Compound	Case	Method	Remark	Elastic stiffness constant C44 [GPa]	Elastic stiffness constant C55 [GPa]	Elastic stiffness constant C66 [GPa]
Y,Ce-codoped polar orthorhombic (Pca2_1) ZrO2 with Y on 12.5% and Ce on 6.25% of the cation sites and compensating vacancies on 3.12% of the O sites	zero stress, single Zr26Y4Ce2O62 SQS, single domain, axis 1 ∥ long axis, axis 3 ∥ P (fluorite reference)	r2SCAN+rVV10	not checked against measurements; the polar phase is strongly distorted	62	65	81
polar orthorhombic (Pca21) ZrO2 with Al on 6.25% of the cation sites, Si on 3.12% of the cation sites and compensating vacancies on 1.56% of the O sites	stress-free, one quasi-random Zr29Al2SiO63 cell, single domain, axis 1 the long one and 3 along the polarization as counted from fluorite	PBEsol	not checked against measurements; the polar phase is strongly distorted	65	32	71
polar orthorhombic (Pca21) Hf0.5Zr0.5O2 with Te on 3.12% of the cation sites	zero stress, single Zr16Hf15TeO64 SQS, single domain, axis 1 ∥ long axis, axis 3 ∥ P (fluorite reference)	PBEsol	not checked against measurements	86	88	123
vacancy-compensated Sc-doped Pca2₁ ZrO2, Sc on 6.25% of cation sites and vacancies on 1.56% of O sites	(001) layer strained biaxially by -1%, random alloy modelled by a single Zr30Sc2O63 SQS, no domain walls, long axis as 1 and polarization direction as 3, fluorite taken as the nonpolar reference	LDA	not checked against measurements	80	89	126
vacancy-compensated Sc-doped Pca2₁ ZrO2, Sc on 12.5% of cation sites and vacancies on 3.12% of O sites	zero stress, single Zr28Sc4O62 SQS, single domain, axis 1 ∥ long axis, axis 3 ∥ P (fluorite reference)	PBEsol	not checked against measurements	57	54	78
vacancy-compensated La-doped Pca2₁ Hf0.5Zr0.5O2, La on 6.25% of cation sites and vacancies on 1.56% of O sites	(111) layer strained biaxially by +2%, random alloy modelled by a single Hf15Zr15La2O63 SQS, no domain walls, long axis as 1 and polarization direction as 3, fluorite taken as the nonpolar reference	PBEsol	not checked against measurements	72	55	89
polar orthorhombic (Pca21) ZrO2 with La on 6.25% of the cation sites and Nb on 6.25% of the cation sites	stress-free, one quasi-random Zr28La2Nb2O64 cell, single domain, axis 1 the long one and 3 along the polarization as counted from fluorite	PBEsol	not checked against measurements	76	75	109
vacancy-compensated Mg-doped Pca2₁ Hf0.5Zr0.5O2, Mg on 3.12% of cation sites and vacancies on 1.56% of O sites	(001) layer strained biaxially by -3%, random alloy modelled by a single Zr16Hf15MgO63 SQS, no domain walls, long axis as 1 and polarization direction as 3, fluorite taken as the nonpolar reference	r2SCAN	not checked against measurements	89	97	143
polar orthorhombic (Pca21) ZrO2 with Lu on 6.25% of the cation sites and compensating vacancies on 1.56% of the O sites	(111) film at -2% biaxial strain, one quasi-random Zr30Lu2O63 cell, single domain, axis 1 the long one and 3 along the polarization as counted from fluorite	r2SCAN	not checked against measurements	82	81	116
polar orthorhombic (Pca21) HfO2 with Ce on 6.25% of the cation sites	zero stress, single Hf30Ce2O64 SQS, single domain, axis 1 ∥ long axis, axis 3 ∥ P (fluorite reference)	PBEsol	not checked against measurements	88	87	126
polar orthorhombic (Pca21) Hf0.5Zr0.5O2 with Ti on 6.25% of the cation sites	(111) layer strained biaxially by -3%, random alloy modelled by a single Hf15Zr15Ti2O64 SQS, no domain walls, long axis as 1 and polarization direction as 3, fluorite taken as the nonpolar reference	r2SCAN+rVV10	not checked against measurements	94	105	145
polar orthorhombic (Pca21) Hf0.5Zr0.5O2 with Ge on 6.25% of the cation sites	(001) film at -1% biaxial strain, one quasi-random Hf15Zr15Ge2O64 cell, single domain, axis 1 the long one and 3 along the polarization as counted from fluorite	r2SCAN+rVV10	not checked against measurements	89	82	127
Al-substituted polar orthorhombic Hf0.5Zr0.5O2 with Al on 6.25% of cation sites, having compensating vacancies on 1.56% and uncompensated vacancies on 1.56% of its O sites	zero stress, single Hf15Zr15Al2O62 SQS, single domain, axis 1 ∥ long axis, axis 3 ∥ P (fluorite reference)	LDA	not checked against measurements	75	75	117
vacancy-compensated Ba-doped Pca2₁ ZrO2, Ba on 3.12% of cation sites and vacancies on 1.56% of O sites	(111) layer strained biaxially by -1%, random alloy modelled by a single Zr31BaO63 SQS, no domain walls, long axis as 1 and polarization direction as 3, fluorite taken as the nonpolar reference	r2SCAN+rVV10	not checked against measurements	87	89	119
vacancy-compensated Y-doped Pca2₁ ZrO2, Y on 6.25% of cation sites and vacancies on 1.56% of O sites	(001) layer strained biaxially by -1%, random alloy modelled by a single Zr30Y2O63 SQS, no domain walls, long axis as 1 and polarization direction as 3, fluorite taken as the nonpolar reference	r2SCAN+rVV10	not checked against measurements	83	82	120
polar orthorhombic (Pca21) HfO2 with Nb on 6.25% of the cation sites and N on 3.12% of the anion sites	zero stress, single Hf30Nb2O62N2 SQS, single domain, axis 1 ∥ long axis, axis 3 ∥ P (fluorite reference)	LDA	not checked against measurements	95	100	142